free-standing HfO2(111) (rhombohedral R3 parent phase, thickness of 4 cation layers) (indexed to lattice parameters 5.1, 5.1 and 5.1 Å, clean slab, sides designated by its bulk-truncated polarization) was studied in PBEsol on r2SCAN+rVV10 geometries (remark: not checked against measurements), where its E(parent bulk) − E(monoclinic P21/c bulk) equals 192.5 meV per cation. Within one-shot HSE06 on r2SCAN+rVV10 orbitals and geometries, a free-standing (011) film of 10 cation layers cut from polar orthorhombic (Pca21) ZrO2 (polar axis c, bare, faces named by its polarization as cut) (remark: not checked against measurements) is found to have an E(parent bulk) − E(monoclinic P21/c bulk) of 62.4 meV per cation. a free-standing (001) film of 4 cation layers cut from tetragonal (P42/nmc) Hf0.5Zr0.5O2 (indexed on a 3.6 × 3.6 × 5.2 Å cell, Hf and Zr in alternate planes, in-plane lattice relaxed, with areas as cut, bare) was studied in r2SCAN on r2SCAN+rVV10 geometries (remark: not checked against measurements), where its E(parent bulk) − E(monoclinic P21/c bulk) equals 113.7 meV per cation.